The (101) face of WNi₃Zn₂ intermetallic (P4/mmm) (7.7-Å-thick slab) was studied in HSE06, where its theoretical electronic band gap equals 0.00 eV.